Calculated properties

hybrid DFT (HSE06) run on wurtzite BAs (remark: doubtful: it includes the strain energy of another functional's geometry) finished: energy relative to the zinc blende structure = 9.86 meV/atom
hybrid DFT (HSE06) run on SC16 GaAs in No. 205 (remark: doubtful: it includes the strain energy of another functional's geometry) finished: energy relative to the zinc blende structure = 165.7 meV/atom
rev-vdW-DF2 run on ZnSe in No. 136 finished: energy relative to the zinc blende structure = 61.55 meV/atom
WC run on rock-salt MgSe in Fm-3m (remark: doubtful: it includes the strain energy of another functional's geometry) finished: energy relative to the zinc blende structure = -54.60 meV/atom
WC run on BP in No. 166 finished: energy relative to the zinc blende structure = 105.3 meV/atom
DFT (LDA) run on wurtzite BeTe (remark: doubtful: it includes the strain energy of another functional's geometry) finished: energy relative to the zinc blende structure = 4.79 meV/atom
PET-OMAD-S (machine-learned potential) run on wurtzite ZnTe in No. 186 finished: energy relative to the zinc blende structure = 3.56 meV/atom
RPA@r²SCAN run on SiGe in No. 187 finished: energy relative to the zinc blende structure = 16.11 meV/atom